triclinic MgCdTe₂ in P1, #1, Hg_Cd (site 1 of 2), 1 out of 8 | DFT-HSE06 (remark: doubtful: it includes the strain energy of another functional's geometry) | substitution energy 0.67 eV
orthorhombic Nb₈Pd in Fmmm, #69, (001)-oriented surface, film thickness 6.9 Å | r2SCAN+SOC | work function 4.65 eV